{"formula": "interstitial C at the Σ9 (221)[1-10] symmetric tilt grain boundary in fluorite CoSi2", "case": "areal solute density 1/1.27 nm⁻²", "xc": "DFT (PBEsol)", "remark": "not checked against measurements; it's nearly two separate defects in one place", "segregation energy from its most stable form, which pushes one Co off its site into an interstice, in bulk CoSi2 (negative if bound) (most stable site) [eV]": -0.33}